{"formula": "KH₃P₂O₆", "sg": "P2₁/c, monoclinic", "xc": "r²SCAN shifted to the HSE06 gap", "refractive index at 589 nm for light polarized along a": 1.55, "RI at 589 nm (along b)": 1.58, "refractive index at 589 nm normal to the ab plane": 1.58}